Simulation summary

When CsMg3CdP3 (Pmm2) is calculated with GGA-PBEsol, the directionally averaged hole effective mass (harmonic mean) is 1.375 m₀, the shear modulus (VRH average) is 20.77 GPa, the VRH-averaged elastic modulus E is 51.29 GPa, the Poisson's ratio ν_H in the Hill approximation is 0.235 and the polycrystalline longitudinal sound velocity is 4.161 km/s.
We ran rVV10 on C2 Hg1 N2 Se2 (No. 14) (-2% uniaxial strain along [010]) and found that its directionally averaged hole effective mass (harmonic mean) is 1.194 m₀, its total energy per atom referenced to zero strain is 0.349 meV/atom and its tension-positive uniaxial stress is -0.267 GPa.
When Rb2 Se1 Te1 Tl2 (No. 15) is calculated with GGA-PBEsol, the directionally averaged hole effective mass (harmonic mean) is 0.825 m₀.
We ran LAK on Sc6WO12 (R-3) and found that its directionally averaged hole effective mass (harmonic mean) is 1.158 m₀.
When C5H8Cl8Ta2O5 (No. 14) is calculated with r2SCAN+D3(BJ) (remark: doubtful), the directionally averaged hole effective mass (harmonic mean) is 8.463 m₀.
When Mg2 Ni1 O3 (No. 71) is calculated with r²SCAN (remark: doubtful), the directionally averaged hole effective mass (harmonic mean) is 1.660 m₀.
When Al3 As1 Ga2 Sb4 (No. 8) (+2% uniaxial strain along [010]) is calculated with r²SCAN, the directionally averaged hole effective mass (harmonic mean) is 0.151 m₀, the total energy per atom referenced to zero strain is 2.984 meV/atom and the tension-positive uniaxial stress is 1.716 GPa.
We ran r²SCAN on Br6 In2 K1 Sc1 (No. 146) and found that its directionally averaged hole effective mass (harmonic mean) is 2.536 m₀.
We ran MVS on α-AgGaO2 (+1.5% biaxial strain in the (0001) plane) (remark: doubtful) and found that its directionally averaged hole effective mass (harmonic mean) is 1.083 m₀.
When B1 Ga3 P4 (No. 121) (at 6 GPa) is calculated with GGA-PBEsol, the directionally averaged hole effective mass (harmonic mean) is 0.257 m₀.
When Zn4SSe2Te (I-42m) is calculated with r²SCAN, the directionally averaged hole effective mass (harmonic mean) is 0.335 m₀.
When Cu1 F2 K1 Pb2 S2 (No. 115) (on the lattice of Pb2AgCuS2F2) is calculated with HSE (remark: doubtful), the directionally averaged hole effective mass (harmonic mean) is 0.774 m₀.
We ran GGA-PBEsol on Na1 O4 Rb2 Sb1 (No. 82) (remark: doubtful) and found that its directionally averaged hole effective mass (harmonic mean) is 7.470 m₀.
When Hg3 Mg1 Te4 (No. 115) is calculated with r²SCAN (remark: doubtful: the gap is so narrow that the bands may be inverted), the directionally averaged hole effective mass (harmonic mean) is 0.067 m₀.
We ran MS0 on Ga1 O8 Pb4 Ta1 (No. 65) and found that its directionally averaged hole effective mass (harmonic mean) is 0.452 m₀.
We ran GGA-PBEsol on B1 CaO and found that its directionally averaged hole effective mass (harmonic mean) is 0.816 m₀.
We ran r2SCAN+rVV10 on Ni3 O6 Pt1 (No. 146) (remark: not the ground state; doubtful: the gap is so narrow that the bands may be inverted) and found that its directionally averaged hole effective mass (harmonic mean) is 0.865 m₀.
We ran r²SCAN on K4OBr2 (I4/mmm) (+2% uniaxial strain along [110]) (remark: doubtful) and found that its directionally averaged hole effective mass (harmonic mean) is 1.629 m₀.
When S3 Sr1 (No. 41) (-1.2% biaxial strain in the (001) plane) is calculated with DFT-LDA, the directionally averaged hole effective mass (harmonic mean) is 0.584 m₀, the total energy per atom referenced to zero strain is 1.593 meV/atom and the mean in-plane stress σ_∥ (positive = tensile) is -0.922 GPa.
We ran GGA-PBEsol on Cd3 Mg2 S2 Te3 (No. 160) and found that its directionally averaged hole effective mass (harmonic mean) is 0.281 m₀.
When C4H8N2O4 (No. 12) (+1.2% shear strain between [100] and [010]) is calculated with r2SCAN+D3(BJ) (remark: doubtful), the directionally averaged hole effective mass (harmonic mean) is 5.356 m₀.
When Li1 Na1 Te2 Zn1 (No. 156) (-1.5% biaxial strain in the (0001) plane) is calculated with mTASK, the directionally averaged hole effective mass (harmonic mean) is 0.562 m₀.
We ran r²SCAN on Br1 Cs1 Ge1 O6 (No. 149) (remark: doubtful: two programs disagree under PBEsol) and found that its directionally averaged hole effective mass (harmonic mean) is 7.831 m₀.
When NaAg2AlCl6 (R3) is calculated with GGA-PBEsol, the directionally averaged hole effective mass (harmonic mean) is 2.843 m₀, the shear modulus (VRH average) is 9.92 GPa, the VRH-averaged elastic modulus E is 27.19 GPa, the C11 is 56.83 GPa and the C12 is 35.94 GPa.
When Ga1 H1 Si1 Sr1 (No. 156) is calculated with rev-vdW-DF2 (remark: doubtful), the directionally averaged hole effective mass (harmonic mean) is 0.593 m₀.
We ran GGA-PBEsol on n-butane (C4H10) (at 3 GPa) (remark: doubtful) and found that its directionally averaged hole effective mass (harmonic mean) is 5.188 m₀.
When C8H9NSe (No. 2) (+1.5% biaxial strain in the (001) plane) is calculated with HSEsol (remark: doubtful), the directionally averaged hole effective mass (harmonic mean) is 1.414 m₀.
We ran GLLB-SC on Mg2SnSe4 (I-42m) and found that its directionally averaged hole effective mass (harmonic mean) is 0.697 m₀.
When Al4 As5 In2 P1 (No. 156) is calculated with r²SCAN, the directionally averaged hole effective mass (harmonic mean) is 0.266 m₀, the shear modulus (VRH average) is 38.71 GPa, the VRH-averaged elastic modulus E is 98.28 GPa, the C11 is 126.6 GPa and the C12 is 48.13 GPa.
When Al1 B5 N4 P2 (No. 146) (-1% biaxial strain in the (0001) plane) is calculated with DFT-LDA, the directionally averaged hole effective mass (harmonic mean) is 0.857 m₀.
We ran r2SCAN+D3(BJ) on Au1 C1 N1 O1 (No. 63) (at 8 GPa) (remark: doubtful) and found that its directionally averaged hole effective mass (harmonic mean) is 0.563 m₀.
When Cs2 F5 K1 O1 Sn1 (No. 107) is calculated with MS2 (remark: doubtful), the directionally averaged hole effective mass (harmonic mean) is 2.863 m₀.